First-principles data

MgCo3Al2 (space group P4/mmm), (110) surface, 4.0 Å film | r2SCAN meta-GGA (remark: doubtful: it includes the strain energy of another functional's geometry) | surface energy: 1.70 J m⁻²
Zr4CoNi (space group I422), (100) surface, 12.7 Å film | EAM (force field) | surface energy: 2.12 J m⁻²